1. BaFeO2H in P4/mmm, no. 123, spins parallel: LDA calculated band gap 0.00 eV
2. Li3AgCl4 in R3m, no. 160: GGA-PBEsol electron effective mass 0.60 m_e
3. SrTa4O11 in P6_322, no. 182, at 8 GPa: ωB97X calculated band gap 10.44 eV
4. rocksalt sodium fluoride: GGA-PBEsol electron effective mass 0.56 m_e